Simulation summary

YMnRuP2 in I-4m2 was studied in GGA-PBEsol, where its calculated band gap equals 0.00 eV.
Within DD-RSH-CAM, MoHgO4 in C2/c, no. 15 ((100)-plane biaxial strain: -1.2%) is found to have a calculated band gap of 4.43 eV.
Within rVV10, Sn3Ge3Se2Te4 in Cm, no. 8 (remark: doubtful: the cell's symmetry or starting geometry may have kept it from a lower structure) is found to have a calculated band gap of 0.39 eV.
Within GGA-PBEsol, cubic antiperovskite AuK3O is found to have a calculated band gap of 0.48 eV.
HfNiCu in I4mm was studied in r²SCAN, where its calculated band gap equals 0.00 eV.
Within GW (G0W0 from r2SCAN), Cd2AgCuBa2S5 in Cm, no. 8 ((001)-plane biaxial strain: +2.25%) is found to have a calculated band gap of 1.76 eV.
Within r²SCAN, ordered Cd0.75Zn0.25Se in Amm2, no. 38 (applied [010]–[100] shear of +3.6%) is found to have a calculated band gap of 1.06 eV.
Within HSE06+D3(BJ), ordered TiS0.5Se1.25Te0.25 in P3m1, no. 156 is found to have a calculated band gap of 0.00 eV.
Within HISS+SOC, Mo4AlC2As in P-6m2 (on the lattice of Nb4AlC2As) is found to have a calculated band gap of 0.00 eV.
Ca6S5Se in C2/m, no. 12 (ε = -3% along [100], all other strain components zero) was studied in HSE, where its calculated band gap equals 3.13 eV.
Within DFT-LDA, ordered Ga0.5Al0.5P0.75As0.25 in P3m1, no. 156 (lattice parameters set to Ga2Al2P3Sb values) is found to have a calculated band gap of 0.90 eV.
YBa3 in P-6m2, no. 187 was studied in r²SCAN, where its calculated band gap equals 0.00 eV.